| formula | space group | system | theory | result |
|---|---|---|---|---|
| CuGeTe | Pmn2_1 | at the lattice parameters of PdGeTe | r2SCAN meta-GGA | ⟨dNN⟩ 2.573 angstrom; avg. NN distance at the Cu site (6 neighbors) 2.612 angstrom |
| Nb2S2Se4Ta | P3m1 | - | rev-vdW-DF2 | average DOS within approximately ±0.2 eV of the Fermi level 0.620 states/eV per atom |